Simulation summary

formula; system; functional; remark; XPS binding-energy shift of Zn 2p from the same atom's defect-free value [eV]
amorphous HfO2 film on amorphous InGaZn4O7; "Zn atom (bonded to 4 O at 1.95 to 2.12 Å; 2.0 Å from the defect's centre; 1.5 Å into the amorphous InGaZn4O7 from the interface) at an O vacancy (charge 0; 0.6 Å into the amorphous InGaZn4O7 from the interface) in a stack"; r²SCAN ΔSCF on HSE06 geometries; "atoms' shifts narrowly missed their lab check; one small model of the interface"; -0.10